Calculations on the complex formed by P substituting for N and Fe substituting for Ga in wurtzite gallium nitride (P6_3mc) (charge -1, spin 2, about Cs symmetry, nucleus: Ga with 4 N at 1.91 to 1.96 Å, 3.14 Å from the atom with the most spin, mean of 2 alike) with HSE06 (remark: the isotropic part lacks core polarization) yield an A_iso(⁶⁹Ga) of 13.7 MHz and an axial hyperfine coupling constant b of ⁶⁹Ga (with A∥ = a + 2b) of 0.82 MHz.